Q: What does RPBE give for B trapped at a vacancy in cobalt metal (Co) [Fm-3m] (FM state, B 12-fold coordinated to Co) (remark: not checked against measurements)?
A: The interstitial B–vacancy binding energy without zero-point correction (positive = attractive) is 0.97 eV and the binding energy Eb between the vacancy and the B interstitial (zero-point vibrations included, positive if binding is favourable) is 1.07 eV.